First-principles data

With WC, we obtain for Li4Zn4PN3 (space group P-43m) a ΔE_mix vs. F-43m LiZnP and F-43m LiZnN of 108.0 meV atom⁻¹.